Simulation summary

At the MACE-MPA-0 (machine-learned potential) level, Bi2O2Sr5 (P4/mmm, #123) shows a volume per atom of 29.4 Å3/atom.